## NbO2 (P21/c), (001) surface, ending in O over O and Nb
r²SCAN results
local magnetic moment of the topmost Nb atoms: 0.45 Bohr magnetons

## CuAlTeSe (Cc, no. 9), Al on the Cu site (Al$_{Cu}$)
r²SCAN with HSE06 band edges results
remark: further charges may be stable
transition level ε(2+/0) measured from the VBM: 1.30 eV
transition level ε(2+/0) measured down from the CBM: 0.86 eV
transition level ε(0/2-) measured from the VBM: 2.12 eV
transition level ε(0/2-) measured down from the CBM: 0.04 eV

## RbBSe$_{3}$ (P2$_{1}$/c, no. 14), Se-site N (N$_{Se}$), at (0.04, 0.69, 0.86) on a 4e lattice site
HSE results
transition level ε(1+/0) measured from the VBM: 0.07 eV
donor ionization energy (1+/0): 2.43 eV
acceptor ionization energy (0/1-): 0.88 eV
transition level ε(0/1-) measured down from the CBM: 1.62 eV

## KBiP2S7 (P2_1/c, monoclinic), (110)-oriented surface, outermost layer S, subsurface S
r²SCAN+rVV10 results
surface formation energy: 0.3 J m⁻²

## Al$_{2}$GeTe (I$\bar{4}$2d, no. 122), (110)-oriented surface, terminated by Al over GeTe, from the bulk band edges
r²SCAN+rVV10 results
electron affinity χ: 3.8 eV

## Ge2SiO6 (C2/c), Cl on O's site, site 8f at 0.25 0.05 0.71, in the growth that favours it most
r²SCAN with HSE06 band edges results
formation energy at the VBM for charge state +1: -1.75 eV
formation energy at the VBM for charge state 0: 2.46 eV
formation energy at the VBM for charge state -1: 5.93 eV

## monoclinic HfO2 (P21/c), Lu on Hf's site next to interstitial Li
HSE results
E$_{b}$ (> 0 is attractive) for (Lu$_{Hf}$-Li$_{i}$)$^{1+}$ formed from Lu$_{Hf}^{0}$ + Li$_{i}^{1+}$: 0.07 eV
E$_{b}$ (> 0 is attractive) for (Lu$_{Hf}$-Li$_{i}$)$^{0}$ formed from Lu$_{Hf}^{1-}$ + Li$_{i}^{1+}$: 0.29 eV

## ordered W$_{0.5}$Mo$_{0.5}$O$_{2}$ (P$\bar{1}$, no. 2), (01$\bar{1}$)-oriented surface, terminated by 2 O over WMo
r²SCAN results
surface formation energy: 1.5 J m⁻²

## Ca$_{2}$Fe$_{7}$O$_{11}$ (C2/m, no. 12), (11$\bar{1}$)-oriented surface, terminated by O over FeO
r²SCAN results
work function φ: 4.7 eV

## tetragonal AgGaS$_{2}$, S vacancy defect (v$_{S}$)
r²SCAN with HSE06 band edges results
transition level ε(2+/0) measured from the VBM: 0.68 eV
transition level ε(2+/0) measured down from the CBM: 1.57 eV
acceptor ionization energy (0/1-): 1.74 eV
transition level ε(0/1-) measured down from the CBM: 0.51 eV
transition level ε(1-/2-) measured from the VBM: 2.19 eV
transition level ε(1-/2-) measured down from the CBM: 0.06 eV

## kutnohorite CaMn(CO$_{3}$)$_{2}$, (0001)-oriented surface, terminated by half a layer of Ca over CO$_{3}$
r²SCAN+U results
Δz of surface Ca (positive away from the slab center): -0.33 Å

## hexagonal K$_{2}$MnF$_{6}$, (11$\bar{2}$0)-oriented surface, terminated by 2 F over K$_{2}$MnF$_{2}$, from the bulk band edges
HSE results
IP: 10.3 eV